Cd6S5Se in P-3m1
functional: r²SCAN
volume: 21 Å³ per atom

PdAu4Sn in C2/m, biaxially strained by +1.5% in the (010) plane
functional: GGA-PBEsol
volume: 17 Å³ per atom

RhAu2Zn3 in P4/mmm
functional: HISS
volume: 15 Å³ per atom

ScGaO3 in Pcca
functional: HSEsol+SOC
volume: 11 Å³ per atom